Calculations on the monoclinic CaSnSiO5(100) surface in C2/c, #15 with r2SCAN meta-GGA yield a surface energy of 0.84 J/m². As measured, CdS (P63mc) has a static permittivity of 9.3. Calculations on cubic CdS in F-43m, #216 with r²SCANh yield a static dielectric constant of 8.7.